DFT results

Si-doped Σ7 (321)[1̄11] symmetric tilt grain boundary of bcc Mo, solute in place of Mo, solute density per area 5.38 nm⁻² by LAK + Landauer transport (remark: the same calculation in r2SCAN missed its lab check on pure metals' clean boundaries; the solute changed the boundary's structure; may not be converged) => added area-specific resistance vs. the undoped boundary 0.515 fΩ m², ASR (area-specific resistance) 1.32 fΩ m², average probability of electron reflection 60.2 %, specific Landauer conductance (per unit area) 0.4568 ×10¹⁵ S/m²
oxygen interstitial at the Σ75 asymmetric grain boundary (3 4̄ 0)/(2 1̄1 10) in face-centered cubic copper, misorientation angle 52.2°, position 3 in the MLIP stability order of 96 sites (most stable = 1), coverage of 1.04 solute atoms per nm² by PBEsol + Landauer transport (remark: the same calculation in r2SCAN missed its lab check on pure metals' clean boundaries; may depend on the cell's size) => added area-specific resistance vs. the undoped boundary 0.118 fΩ m², ASR (area-specific resistance) 0.313 fΩ m², average probability of electron reflection 26.8 %, specific Landauer conductance (per unit area) 0.8560 ×10¹⁵ S/m²